We ran HSE06 on Ca incorporated on the Al sublattice paired with Ti incorporated on the Al sublattice in 2H-aluminium nitride (charge +1, spin 1/2, about C1 symmetry, nucleus: N with 3 Al at 1.90 to 1.94 Å and 1 Ca at 2.21 Å, with the most spin) and found that its principal ¹⁴N hyperfine value (smallest in size) is -11.7 MHz, its principal ¹⁴N hyperfine value (middle in size) is -11.8 MHz, its principal ¹⁴N hyperfine value (largest in size) is 95.5 MHz and its core-polarization part of the isotropic ¹⁴N hyperfine coupling is -35.5 MHz.
We ran HSE06 on Be on B's site next to C on B's site in h-BN (P63/mmc) (at the measured lattice, charge -1, spin 1/2, about Cs symmetry, nucleus: N with 1 C at 1.42 Å and 2 B at 1.44 to 1.48 Å, 1.42 Å from the atom with the most spin) and found that its principal ¹⁴N hyperfine value (smallest in size) is -6.91 MHz, its principal ¹⁴N hyperfine value (middle in size) is -8.47 MHz, its principal ¹⁴N hyperfine value (largest in size) is -8.68 MHz and its core-polarization part of the isotropic ¹⁴N hyperfine coupling is 0.76 MHz.
We ran HSE06 on Al on Hf's site next to N on O's site in HfO2 (Pca21) (charge +1, spin 1/2, on the O site with 3 Hf at a mean 2.10 Å, about C1 symmetry, nucleus: N with 1 O at 1.41 Å, 1 Al at 1.93 Å and 1 Hf at 2.34 Å, part of the defect and with the most spin) (remark: the electron may be partly the host's own) and found that its principal ¹⁴N hyperfine value (smallest in size) is -7.97 MHz, its principal ¹⁴N hyperfine value (middle in size) is -9.90 MHz, its principal ¹⁴N hyperfine value (largest in size) is 118 MHz and its core-polarization part of the isotropic ¹⁴N hyperfine coupling is -42.4 MHz.
We ran HSE06 on B incorporated on the Ga sublattice paired with Zn incorporated on the Ga sublattice in hexagonal gallium mononitride (charge 0, spin 1/2, about C1 symmetry, nucleus: N with 3 Ga at 1.93 to 1.94 Å, with the most spin) and found that its principal ¹⁴N hyperfine value (smallest in size) is -6.02 MHz, its principal ¹⁴N hyperfine value (middle in size) is -6.10 MHz, its principal ¹⁴N hyperfine value (largest in size) is 107 MHz and its core-polarization part of the isotropic ¹⁴N hyperfine coupling is -38.5 MHz.
When N incorporated on the O sublattice paired with N incorporated on the O sublattice in hexagonal lanthanum sesquioxide (P-3m1) (charge +1, spin 1/2, on the O site with 6 La at a mean 2.73 Å and the O site with 4 La at a mean 2.39 Å, about Cs symmetry, nucleus: N with 1 N at 1.36 Å and 3 La at 2.34 to 2.50 Å, part of the defect, 1.36 Å from the atom with the most spin) is calculated with HSE06 (remark: this charge is never the stable one), the principal ¹⁴N hyperfine value (smallest in size) is -8.81 MHz, the principal ¹⁴N hyperfine value (middle in size) is -10.3 MHz, the principal ¹⁴N hyperfine value (largest in size) is 46.2 MHz and the core-polarization part of the isotropic ¹⁴N hyperfine coupling is -18.5 MHz.
We ran HSE06 on C incorporated on the N sublattice paired with C incorporated on the N sublattice in sinoite (disilicon dinitride oxide) (charge 0, spin 1, about C1 symmetry, nucleus: N with 3 Si at 1.72 to 1.73 Å, 2.83 Å from the atom with the most spin) and found that its principal ¹⁴N hyperfine value (smallest in size) is 2.92 MHz, its principal ¹⁴N hyperfine value (middle in size) is 3.01 MHz, its principal ¹⁴N hyperfine value (largest in size) is 5.39 MHz and its core-polarization part of the isotropic ¹⁴N hyperfine coupling is -0.70 MHz.
When Al incorporated on the Si sublattice paired with Mg incorporated on the Si sublattice in β-trisilicon tetranitride (charge 0, spin 1/2, about C1 symmetry, nucleus: N with 2 Si at 1.73 Å and 1 Mg at 2.05 Å, with the most spin) is calculated with HSE06, the principal ¹⁴N hyperfine value (smallest in size) is -11.9 MHz, the principal ¹⁴N hyperfine value (middle in size) is -12.1 MHz, the principal ¹⁴N hyperfine value (largest in size) is 89.3 MHz and the core-polarization part of the isotropic ¹⁴N hyperfine coupling is -33.4 MHz.